Computed values

| formula | symmetry | case | method | remark | formation energy [eV] |
|---|---|---|---|---|---|
| Ta4CN | C2/m | neutral N_C center, 36-atom cell, μ_i = μ_i(pure element) | r2SCAN+SOC | doubtful: it includes the strain energy of another functional's geometry | -0.41 |
| Hf3NbV8 | Cm | neutral Vac_Hf center (next to 3 Hf, 1 Nb and 12 V), 36-atom cell, μ_i = μ_i(pure element) | GGA-PBEsol | doubtful: it relaxed to a cell whose proportions differ from the given one's by over 8% | 4.11 |
| ZrCoC | P-62m | neutral V_C center (9-fold site), 27-atom cell, μ_i = μ_i(pure element) | BEEF-vdW | doubtful: it includes the strain energy of another functional's geometry | 1.60 |
| In2Ga2AlN5 | Cm | neutral Ga_i center, 30-atom cell, μ_i = μ_i(pure element) | LAK | doubtful: it includes the strain energy of another functional's geometry | 7.85 |